Simulation summary

compound, system, theory, remark, initial-state Ga 1s binding-energy shift (relative to its element's mean in the defect-free film) [eV], initial-state Ga 1s binding-energy shift (relative to the same atom without the defect) [eV]
"InGaZnO4 (amorphous, quench rate = 3 K/ps)", "Ga atom (neighbours O at 1.80, 1.84 and 1.91 Å; H at 1.59 Å; nearest metal Ga at 3.02 Å; 1.59 Å from the defect) at an O vacancy holding one H (charge -1; as H on metal; the missing O was bonded to 2 Ga and 2 Zn; nearest metals Zn at 1.3 Å, Zn at 1.6 Å, Ga at 2.3 Å, In at 2.8 Å and Ga at 3.2 Å)", r2SCAN, "not checked against measurements; a learned potential made the glass; it may ionize in a larger cell; metals trap two of the electrons, and in HSE06 such forms are almost never as stable as charge +1; without the cell's charged background, about 0.2 eV higher per unit of positive charge; with the core hole its sign may differ", -0.09, -0.12